Simulation summary

| compound | symmetry | case | theory | remark | result |
|---|---|---|---|---|---|
| Si | #227 | Si-site Ir at a full 60° dislocation, Burgers vector 1/2⟨110⟩, line along ⟨110⟩, glide plane (111), core structure: glide set, with a 5/7 ring and its core atoms paired along the line, one defect per 15.4 Å of line | dielectric-dependent r2SCAN hybrid on r2SCAN geometries | the same calculation in r2SCAN missed its lab check | binding energy to the dislocation (positive if they attract, Fermi level at mid-gap, charge -1 at the core and +1 in the bulk) 1.08 eV |
| GaAs | F-43m | Be on Ga's site at the Ga core of the Lomer edge dislocation, Burgers vector 1/2⟨110⟩, line along ⟨110⟩, glide plane (001), core structure: 5/7 ring, one defect per 16.0 Å of line | r²SCAN | this method missed its lab check in Si; may be much too strong, as the cell's other dislocations add to the shear; includes the potential of a charged line, which depends on the cell; the crystal between the cell's cores is strongly sheared | binding energy to the dislocation (positive if they attract, Fermi level 0.24 eV above the valence band) 0.08 eV; binding energy to the dislocation (positive if they attract, Fermi level 0.37 eV above the valence band) -0.04 eV |
| C1 Si1 | #186 | substitutional V on the Si site at the Si-core 90° Shockley partial in the basal plane, 4H polytype, Burgers vector 1/3⟨1-100⟩, line along ⟨11-20⟩, glide plane (0001), core structure: glide set, with the single-period reconstruction, one defect per 12.3 Å of line | r²SCAN | this method missed its lab check in Si | binding energy to the dislocation (positive if they attract, Fermi level 0.51 eV above the valence band) 0.84 eV; binding energy to the dislocation (positive if they attract, Fermi level 2.07 eV above the valence band) 1.04 eV |
| Al1 N1 | #186 | Na substituting for Al at a mixed (a+c) threading dislocation, Burgers vector 1/3⟨11-23⟩, line along [0001], glide plane (1-100), lowest core structure found, one defect per 10.0 Å of line | HSE06 on r2SCAN geometries | the same calculation in r2SCAN missed its lab check in Si; may not be converged with the cell's size | binding energy to the dislocation (positive if they attract, charge -2) 2.85 eV; binding energy to the dislocation (positive if they attract, charge 0) 4.99 eV |
| Ge | #227 | Lomer edge dislocation with an Cl interstitial, Burgers vector 1/2⟨110⟩, line along ⟨110⟩, glide plane (001), core structure: 5/7 ring, one defect per 16.1 Å of line | r²SCAN | this method missed its lab check in Si; the clean dislocation would itself be charged; the crystal between the cell's cores is strongly sheared | binding energy to the dislocation (positive if they attract, charge +1) 2.33 eV |
| Ga1 N1 | #186 | Cu replacing Ga at an edge-type threading dislocation with an a-type Burgers vector, Burgers vector 1/3⟨11-20⟩, line along [0001], glide plane (1-100), core structure: 5/7 ring, one defect per 10.4 Å of line | r²SCAN | this method missed its lab check in Si | binding energy to the dislocation (positive if they attract, Fermi level 1.14 eV above the valence band) 2.59 eV; binding energy to the dislocation (positive if they attract, Fermi level 1.99 eV above the valence band) 1.72 eV |
| In1 P1 | #216 | Ni substituting for In at the In-core 60° perfect dislocation, Burgers vector 1/2⟨110⟩, line along ⟨110⟩, glide plane (111), core structure: glide set, with a 5/7 ring and a single period, one defect per 16.7 Å of line | dielectric-dependent r2SCAN hybrid on r2SCAN geometries | the same calculation in r2SCAN missed its lab check in Si | binding energy to the dislocation (positive if they attract, Fermi level at mid-gap, charge 0 at the core and -1 in the bulk) 0.52 eV |
| W | #229 | Ta_W at a ⟨100⟩-type edge dislocation, Burgers vector ⟨100⟩, line along ⟨011⟩, glide plane (011), one defect per 8.9 Å of line | r2SCAN on PBEsol geometries | this method missed its lab check | binding energy to the dislocation (positive if they attract) 0.36 eV |